First-principles data

At the r²SCAN level, YCo₄Ge₆ (space group I4̄2m, #121) shows an EFG V_zz (Y) of 9.99 ×10²¹ V/m², an asymmetry parameter of the electric field gradient at Y of 0.00, an EFG V_zz (Co) of -3.42 ×10²¹ V/m², an asymmetry parameter of the electric field gradient at Co of 0.13, a Co quadrupolar coupling constant C_Q (absolute value) of 34.7 MHz and a highest NQR transition frequency for Co of 7.42 MHz. According to r²SCAN, Fe2NiCu (space group Pmmm) has an EFG V_zz (Cu) of -0.91 ×10²¹ V/m², an asymmetry parameter of the electric field gradient at Cu of 0.34, a Cu quadrupolar coupling constant C_Q (absolute value) of 4.83 MHz and a highest NQR transition frequency for Cu of 2.46 MHz. At the r²SCAN level, La₃CoAl₃Sn₂ (space group P6̄2m, #189) shows an EFG V_zz (Sn) of -19.3 ×10²¹ V/m² and an asymmetry parameter of the electric field gradient at Sn of 0.05. At the r²SCAN level, CeNpS4 (space group P4/mmm) shows an EFG V_zz (S) of 0.124 ×10²¹ V/m², an asymmetry parameter of the electric field gradient at S of 0.58, a S quadrupolar coupling constant C_Q (absolute value) of 0.208 MHz and a highest NQR transition frequency for S of 0.110 MHz. At the r²SCAN level, SrRh3Ge2 (space group Imma) shows an EFG V_zz (Sr) of 5.76 ×10²¹ V/m², an asymmetry parameter of the electric field gradient at Sr of 0.12, a Sr quadrupolar coupling constant C_Q (absolute value) of 42.5 MHz, a highest NQR transition frequency for Sr of 7.07 MHz, an EFG V_zz (Ge) of -8.47 ×10²¹ V/m² and an asymmetry parameter of the electric field gradient at Ge of 0.61. At the r²SCAN level, Ca₃MgAg₈ (space group R3m, #160) shows an EFG V_zz (Mg) of 0.12 ×10²¹ V/m², an asymmetry parameter of the electric field gradient at Mg of 0.00, a Mg quadrupolar coupling constant C_Q (absolute value) of 0.554 MHz and a highest NQR transition frequency for Mg of 0.166 MHz. At the r²SCAN level, Fe₃Al (space group P6₃/mmc, #194) shows an EFG V_zz (Fe) of 2.67 ×10²¹ V/m², an asymmetry parameter of the electric field gradient at Fe of 0.33, an EFG V_zz (Al) of 0.15 ×10²¹ V/m², an asymmetry parameter of the electric field gradient at Al of 0.00, an Al quadrupolar coupling constant C_Q (absolute value) of 0.543 MHz and a highest NQR transition frequency for Al of 0.163 MHz. According to r²SCAN+U, Rb₂NaVOF₅ (space group I4mm, #107) has an EFG V_zz (Rb) of 0.54 ×10²¹ V/m², an asymmetry parameter of the electric field gradient at Rb of 0.47, a Rb quadrupolar coupling constant C_Q (absolute value) of 1.76 MHz, a highest NQR transition frequency for Rb of 0.911 MHz, an EFG V_zz (Na) of -0.16 ×10²¹ V/m² and an asymmetry parameter of the electric field gradient at Na of 0.00.